ordered Hg<sub>0.75</sub>Zn<sub>0.25</sub>S<sub>0.25</sub>Te<sub>0.75</sub> (Amm2) by HISS → mean atomic volume 30.6 Å^3/atom
WPt<sub>2</sub>Cu (P4/mmm) by PET-OMAD-S (machine-learned potential) → C44 129.1 GPa, Poisson's ratio (Voigt–Reuss–Hill average) 0.309, longitudinal sound velocity v<sub>l</sub> (polycrystalline) 4.441 km s⁻¹, aggregate shear-wave velocity V<sub>S</sub> 2.335 km s⁻¹, Θ<sub>D</sub> (elastic) 321.1 K
LaCu<sub>2</sub>GaGe (I4mm) by PBEsol → C33 144.7 GPa, C44 47.90 GPa, directionally averaged bare plasma frequency 5.368 eV, Drude plasma frequency for light polarized in the basal plane 5.043 eV, c-axis Drude plasma frequency 5.963 eV, product of resistivity and electron mean free path, averaged over directions 12.93 10⁻¹⁶ Ω m²
Cs<sub>4</sub>RbCuO<sub>2</sub>Te (P4/mmm), +2.25% [110]/[001] shear strain by evGW0@r2SCAN → calculated minimum direct energy gap 1.970 eV